{"compound": "hexagonal TaWS2Se2", "space_group": "P-6m2", "system": "bismuth incorporated on the tantalum sublattice, 11.1% Bi substitution", "method": "PBE+D3(BJ)", "remark": "doubtful: the average over energy may be far from the value at the Fermi level itself, and can even change the other way", "density of states N(E) averaged over approximately E_F ± 0.4 eV [states/eV per atom]": 0.317}
{"compound": "hexagonal LaCl3(0001) surface", "space_group": "P63/m", "system": "thickness t = 4.4 Å", "method": "HSE06", "valence band maximum below the vacuum level [eV]": 9.20}
{"compound": "orthorhombic Si2CGe(100) surface", "space_group": "Pmn21", "system": "thickness t = 10.1 Å", "method": "LDA", "average distance from each atom to its closest neighbor [angstrom]": 1.982, "height difference between the highest and lowest nuclei in the film [angstrom]": 9.618, "shortest interatomic distance d_min [angstrom]": 1.792}
{"compound": "hexagonal CuBi intermetallic", "space_group": "P63/mmc", "method": "PBEsol", "ΔE_f [eV atom⁻¹]": 0.08}